Computed values

Compound  Space group  Case  Theory  Electron effective mass [m_0]
Cu2ZnCdGa2S6  P1  +1.2% biaxial strain in the (001) plane  DFT-LDA  0.11
ScSbSe3  No. 11  -  vdW-DF3-opt2  0.72
LaSc3O6  No. 44  (010) biaxial strain, ε∥ = +1%, ε⊥ = 0  DFT (PBEsol)  1.69
AuInS2  No. 84  -  LAK  1.32